## orthorhombic Ti₃Ta₂B₆ (Cmmm, No. 65)
DFT (r2SCAN) results
C44: 232 GPa
C55: 264 GPa
C66: 235 GPa

## tetragonal Pd₂PtAl (I4/mcm, No. 140)
DFT (r2SCAN) results
total DOS at the Fermi energy calculated with SOC: 0.57 per eV per atom

## rhombohedral HfVMn₄ (R3m, No. 160)
DFT (r2SCAN) results
optical reflectivity R at 450 nm: 55 %
optical reflectivity R at 550 nm: 57 %
optical reflectivity R at 633 nm: 57 %
optical reflectivity R at 650 nm: 57 %

## Nb5Co4P4 (I4/m)
DFT (r2SCAN) results
magnetic polarization J: 0.32 T
spin polarisation at the Fermi level: -19 %